4H-silicon carbide, Cl_C-Fᵢ associate, lowest-energy configuration for each charge state | DFT (r2SCAN) (remark: not checked against measurements) | relaxation volume for q = +2, EF at the VBM 18.0 Å^3 | trace of the relaxation volume tensor for q = +2, EF at the CBM 18.8 Å^3 | strain derivative of the defect formation energy, dE_f/dε, for biaxial tension in the (001) plane, q = +2, EF at the VBM -540 meV/% | lowest slope of formation energy vs. tensile strain among defect orientations, uniaxial stress along [100], charge +2, Fermi level at the valence band maximum -235 meV/% | upper limit over orientations of the formation energy vs. tensile strain slope, uniaxial stress along [100], charge +2, Fermi energy at the valence band edge -178 meV/%
gas-phase dissociative ionization e⁻ + MoCpCl(CO)3 → MoCl(CO)3 + Cp⁺ + 2 e⁻ | ωB97M-V//ωB97X-D3(BJ) (remark: not checked against measurements) | thermodynamic threshold energy at 0 K 11.77 eV